MACE-MPA-0 (machine-learned potential) run on STO (SrTiO3) (Pm-3m, #221), in the unit cell of SrHfO3 finished: polycrystalline longitudinal elastic wave velocity v_l = 6.419 km s⁻¹, transverse acoustic velocity v_T in polycrystalline form = 3.946 km s⁻¹, Debye temperature from elastic constants = 535.4 K [observed: unstrained SrTiO3 (perovskite structure, Pm-3m): longitudinal speed of sound 8.03 km/s (polycrystal), transverse speed of sound 4.78 km/s (polycrystal); unstrained SrTiO3 (perovskite, cubic, Pm-3m): Debye temperature 689.6 K (298 K, from elastic constants, Hill average of single-crystal constants, ultrasonic pulse)]
PET-OMAD-S (machine-learned potential) run on GaRu (Pm-3m, #221), in the unit cell of RuSi finished: polycrystalline longitudinal elastic wave velocity v_l = 6.389 km s⁻¹, transverse acoustic velocity v_T in polycrystalline form = 3.251 km s⁻¹, Debye temperature from elastic constants = 469.8 K